First-principles data

With BEEF-vdW, we obtain for trigonal V-W compound V5W4 (P-3m1) a density of states within about 0.4 eV of the Fermi level of 1.007 states/eV per atom.
Calculations on a neutral In vacancy (VIn) (site 5 of 5) in monoclinic In5Ga3Te4Se4 (Cm) (48-atom supercell, elemental reference states) with DFT-LDA (remark: doubtful: it includes the strain energy of another functional's geometry) yield a formation energy of 3.24 eV.
Calculations on Pd substituting for In in CdIn2O4 (I41/amd) (1 in 8) with r²SCAN yield a lattice constant a of 6.509 Å, a lattice constant c of 9.104 Å, a mean distance from the doped site to its 6 nearest neighbours of 2.114 Å and a change in volume per atom of -0.945 %.
Calculations on the (110) surface of Ti3TaRu2 (P4/mmm) (8.6 Å film) with SOGGA yield a density of states within about 0.2 eV of the Fermi level of 0.777 states/eV per atom.
Calculations on the (110) face of orthorhombic NiSbO2 (C222_1) (film thickness 8.8 Å) with PBEsol+U yield a largest spin moment on one atom of 0.987 μB.
Calculations on monoclinic Pb3CdS2Te2 (Pm) with HSE yield a theoretical widest gap near the Fermi level of 0.792 eV and a theoretical gap between filled and empty levels of 0.792 eV.
Calculations on the (010) face of monoclinic BaSr5O6 (barium strontium oxide) (C2/m) (film thickness 16.5 Å) with SevenNet-l3i5 (machine-learned potential) yield a surface energy of 1.17 J/m².
With HSE, we obtain for tetragonal La2Sc2Bi2P (lanthanum scandium bismuth phosphide) (I4/mmm) a density of states within about 0.4 eV of the Fermi level of 0.663 states/eV per atom.